Simulation summary

When the (110) surface of CuGaSeS (Cc) (ending in Se over Ga, from the bulk band edges) is calculated with HSE06, the ionization energy is 5.71 eV. We ran r²SCAN+rVV10 on a Na₅H₂₉I₂O₂₄(101) slab (P1̄) (terminated by 3 H over H) and found that its surface energy is 0.21 J/m2. We ran r2SCAN on a Fe₂Se₃S(100) slab (Pm) (terminated by Se over Fe) and found that its work function is 5.41 eV. When the (10-12) surface of BaZnMo2O8 (P-3m1) (ending in half a plane of O over half a plane of O and MoO2) is calculated with r2SCAN, the surface energy is 0.36 J/m2. When an interstitial C atom (Cᵢ) in cubic Dy₂O₃ is calculated with r²SCAN with HSE06 band edges, the unpaired electrons (charge +4) is 0.00, the unpaired electrons (charge +3) is 1, the unpaired electrons (charge +2) is 0.00, the unpaired electrons (charge +1) is 1, the unpaired electrons (charge 0) is 2 and the unpaired electrons (charge -1) is 1. We ran r2SCAN on the (101) surface of SrAuSi3 (I4mm) (ending in half a plane of Si over Sr) and found that its work function is 2.68 eV. We ran r2SCAN on a self-trapped hole polaron in Ag₇PS₆ (P2₁3) (remark: no self-trapped carrier was found) and found that its trapping energy is 0.00 eV. We ran r2SCAN on the (110) surface of SrNi2B2 (Cmcm) (ending in 2 B over SrNi2) and found that its work function is 3.80 eV.